DFT results

| Compound | Theory | Remark | Result |
|---|---|---|---|
| surface reaction RuCl4(ads) + B(ads) → RuCl3(ads) + BCl(ads) on Ru(0001) | rev-vdW-DF2 | the saddle is only one stage's, and another may be higher; DFT didn't follow the whole path | d_TS(Ru-Cl), breaking bond 2.51 angstrom; chlorine-boron distance in the activated complex (bond being formed) 2.12 angstrom; ν‡ (magnitude of the imaginary frequency, fixed slab) 85 1/cm; q_Bader(ads) at the TS -0.97 e; zero-point energy correction to the forward activation energy -0.02 eV |
| RuCl2(CO)3* + Al* -> RuCl(CO)3* + AlCl* step on the Al-terminated RuAl(100) slab | rev-vdW-DF2 | - | d_TS(Ru-Cl), breaking bond 2.67 angstrom; chlorine-aluminum distance in the activated complex (bond being formed) 4.03 angstrom; ν‡ (magnitude of the imaginary frequency, fixed slab) 45 1/cm; q_Bader(ads) at the TS -2.74 e; zero-point energy correction to the forward activation energy -0.05 eV |